DFT results

MnPbLi4O6 (C2, monoclinic) by r2SCAN+U -> mean combined spin moment of each Mn atom and the polarization it induces 3 μB
K2Hg2PtCl8 (C2/m) by r2SCAN+rVV10 shifted to the HSE06 gap -> refractive index n (λ → ∞) 1.89, electronic part of the relative permittivity (ε_el) 3.58, n at 589 nm 1.94, static electronic birefringence 0.195, refractive-index anisotropy at 589 nm 0.204, Abbe value 25